Task: estimate the r2SCAN result for TlHg$_2$CuSe$_4$ (space group Cm, monoclinic).
Answer: mean distance from the Tl site to its 4 nearest neighbours 2.723 Å